Computed values

Ag1 V1 Zr1 (P4/nmm) (at p = 2.5 GPa) was studied in DFT (r2SCAN), where its a equals 3.069 Å, its lattice parameter c equals 11.12 Å, its density ρ equals 7.927 g/cm³ and its mean NN distance equals 2.740 Å. Ba2 O6 Pb1 Sn1 (C2/m) was studied in hybrid DFT (HSE06), where its a equals 10.26 Å, its length of lattice vector b equals 5.925 Å, its lattice parameter c equals 5.955 Å, its density ρ equals 7.840 g/cm³, its mean NN distance equals 2.205 Å and its lattice angle β of the conventional cell equals 125.4 °. Hf1 N2 Y1 (R-3m) was studied in hybrid DFT (HSE06) (remark: without LO-TO splitting), where its highest Γ-point phonon frequency equals 568 cm⁻¹. Within hybrid DFT (HSE06), TiW2Pt (Ama2) is found to have a calculated band gap Eg of 0.00 eV. Within DFT-LDA, C4 Hf3 V1 (Pmmm) (remark: doubtful: it includes the strain energy of another functional's geometry) is found to have an E_form of -0.77 eV/atom. La3 S2 Se1 Te3 Tl3 (Cm) was studied in hybrid DFT (HSE06) (remark: doubtful: it includes the strain energy of another functional's geometry), where its energy relative to the composition-weighted average of LaTlSeTe and LaTlSTe in their R3m forms equals -0.204 meV per atom. Within GFN1-xTB (tight binding), Au1 Nb7 (P4/mmm) is found to have a bulk elastic modulus of 116 GPa. MgYIr2Ga2 (P-3m1) was studied in DFT (PBEsol) (remark: without LO-TO splitting), where its highest Γ-point phonon frequency equals 301 cm⁻¹.